First-principles data

AlSb, Hf substituting for Al, charge state +1 by r²SCAN → distance from Hf to Sb (the 4 nearest Sb) 2.79 Å, stretching force constant between Hf and Sb (the 4 nearest Sb) 7.1 eV/Å²